DFT results

Calculations on the Ga1 N3 Ti4(10-10) surface (P6_3/mmc) with r2SCAN meta-GGA yield a work function φ of 3.4 eV.

With r2SCAN+rVV10, we obtain for the Mn1 Te2(0001) surface (P-3m1) a work function φ of 5.0 eV.

Calculations on the Ni8 Pd1(301) surface (I4/mmm) with r2SCAN meta-GGA yield a work function φ of 4.8 eV.

With r2SCAN meta-GGA, we obtain for the Cu2 Mn3(110) surface (I4/mmm) a work function φ of 4.8 eV.

With r2SCAN meta-GGA, we obtain for the Ga1 Mn3 Sn4 Zr3(10-10) surface (P6_3/mmc) a work function φ of 4.1 eV.

With r2SCAN meta-GGA, we obtain for the Pt1 Sc1 Zn2(110) surface (Fm-3m) a work function φ of 4.4 eV.

Calculations on the Be1 Mn3 Nb2(20-25) surface (R-3m) (non-spin-polarized) with DFT (PBEsol) yield a work function φ of 4.2 eV.

Calculations on the Ge1 Nb1 Ni1(013) surface (Pnma) (non-spin-polarized) with r2SCAN meta-GGA yield a work function φ of 4.4 eV.

Calculations on the B1 Co8(331) surface (Fm-3m) with r2SCAN meta-GGA yield a work function φ of 4.6 eV.

With r2SCAN meta-GGA, we obtain for the (100) surface of half-Heusler ScPdBi (F-43m) a work function φ of 3.6 eV.

Calculations on the Bi1 Cd1 Li1(201) surface (Pnma) with r2SCAN+D4 yield a work function φ of 3.7 eV.

Calculations on the Al1 La3 O1(111) surface (Pm-3m) with r2SCAN+rVV10 yield a work function φ of 3.3 eV.

Calculations on the B2 Fe2 Y1(103) surface (I4/mmm) with r2SCAN meta-GGA yield a work function φ of 3.2 eV.

With r2SCAN meta-GGA, we obtain for the Ca1 Ni4 Si4(001) surface (I4/m) (non-spin-polarized) a work function φ of 4.7 eV.

With r2SCAN meta-GGA, we obtain for the (110) surface of Mg3MnCoNi (F-43m) a work function φ of 3.3 eV.

Calculations on the B1 Ru3(11-23) surface (R-3c) with r2SCAN meta-GGA yield a work function φ of 4.9 eV.